Computed values

* trigonal SrPtWO6 in #149: MN15-L mean electron mass 2.25 electron masses
* MgZn3Se4 in Pm: r2SCAN+D3(BJ)-ATM mean electron mass 0.15 electron masses
* tetragonal YScIn2N4 in #111: PBEsol (remark: doubtful) static permittivity 12.5
* hexagonal Ca3As2P in #189, uniaxial strain ∥ [0001]: -1.5%: HSE06 theoretical smallest direct gap 1.536 eV, energy relative to the unstrained cell 1.801 meV/atom, uniaxial stress, positive in tension -1.516 GPa
* rhombohedral ordered Ge0.1Sn0.9 in #160, (0001) plane strained biaxially by +3%: GFN1-xTB (tight binding) lowest optical phonon at the zone centre (negative if imaginary) 23.54 cm⁻¹
* orthorhombic ordered Mg1.5Zn0.5Cu in #65, keeping the Mg3Au2Zn lattice: r2SCAN mean distance to the nearest neighbour 2.801 Å, mean distance from the Cu site to its 14 nearest neighbours 3.011 Å
* tetragonal Cs2MgI2Cl2 in #139: PET-OMAD-S (machine-learned potential) energy of formation -1.77 eV per atom
* hexagonal LaGdCo6B4 in #191: PBEsol+SOC net moment 0.58 μB per atom
* Ga2S5 in C2/m: LDA energy of formation -0.48 eV per atom
* monoclinic ordered Mg0.75Cd0.25Se in #8: r2SCAN density 3.874 g/cm³, mean distance to the nearest neighbour 2.581 Å, lattice constant a 15.60 Å, lattice constant b 4.249 Å, lattice constant c 7.347 Å, β of the conventional cell 118.1 °
* orthorhombic Cd2HgZnSe3S in #25, (001) plane strained biaxially by +2.4%: Stillinger-Weber (force field) lowest optical phonon at the zone centre (negative if imaginary) 63.37 cm⁻¹
* hexagonal CuAlS2 in #194: r2SCAN lowest optical phonon at the zone centre (negative if imaginary) 26.02 cm⁻¹, mean electronic relative permittivity 6.266, long-wavelength refractive index (mean over directions) 2.503 [experimental value: CuAlS2 (chalcopyrite, I-42d): refractive index = 2.4]
* monoclinic SrCaSn2Te2S2 in #10: r2SCAN density 4.697 g/cm³, mean distance to the nearest neighbour 3.082 Å, lattice constant a 7.587 Å, lattice constant b 4.406 Å, lattice constant c 7.634 Å, β of the conventional cell 108.6 °
* rhombohedral Al4C3 in R-3m, +5.4% shear strain between [0001] and [11-20]: PBEsol energy relative to the unstrained cell 10.95 meV/atom, shear stress 5.645 GPa
* tetragonal Y4AgAl3 in #139: r2SCAN+D3(BJ)-ATM energy of formation -0.43 eV per atom
* Ta4GaGeC2 in P-6m2: r2SCAN density of states within about 0.2 eV of the Fermi level 0.352 states/eV per atom